Simulation summary

According to binary-encounter-Bethe (BEB) theory on G0W0 levels//ωB97X-D3(BJ), gaseous TiS (name: titanium monosulfide) (remark: not checked against measurements) has a total electron-impact ionization cross section at 50 eV of 9.89 Å², a total electron-impact ionization cross section at 70 eV of 9.78 Å², a total electron-impact ionization cross section at 100 eV of 9.10 Å², a total electron-impact ionization cross section at 200 eV of 6.86 Å², a total electron-impact ionization cross section at 500 eV of 3.91 Å² and a total electron-impact ionization cross section at 1000 eV of 2.34 Å².

At the binary-encounter-Bethe (BEB) theory on G0W0 levels//ωB97X-D3(BJ) level, gaseous TaEt (name: ethyltantalum) (remark: not checked against measurements) shows a total electron-impact ionization cross section at 50 eV of 14.0 Å², a total electron-impact ionization cross section at 70 eV of 13.9 Å², a total electron-impact ionization cross section at 100 eV of 13.0 Å², a total electron-impact ionization cross section at 200 eV of 9.76 Å², a total electron-impact ionization cross section at 500 eV of 5.53 Å² and a total electron-impact ionization cross section at 1000 eV of 3.30 Å².

According to binary-encounter-Bethe (BEB) theory on G0W0 levels//ωB97X-D3(BJ), gaseous ZrCl2(NEt2) (name: dichloro(diethylamido)zirconium) (remark: not checked against measurements) has a total electron-impact ionization cross section at 50 eV of 24.8 Å², a total electron-impact ionization cross section at 70 eV of 25.9 Å², a total electron-impact ionization cross section at 100 eV of 25.0 Å², a total electron-impact ionization cross section at 200 eV of 19.5 Å², a total electron-impact ionization cross section at 500 eV of 11.3 Å² and a total electron-impact ionization cross section at 1000 eV of 6.79 Å².

According to binary-encounter-Bethe (BEB) theory on G0W0 levels//ωB97X-D3(BJ), gaseous Nb(NMe2) (name: (dimethylamido)niobium) (remark: not checked against measurements) has a total electron-impact ionization cross section at 50 eV of 16.5 Å², a total electron-impact ionization cross section at 70 eV of 16.7 Å², a total electron-impact ionization cross section at 100 eV of 15.8 Å², a total electron-impact ionization cross section at 200 eV of 12.1 Å², a total electron-impact ionization cross section at 500 eV of 6.97 Å² and a total electron-impact ionization cross section at 1000 eV of 4.19 Å².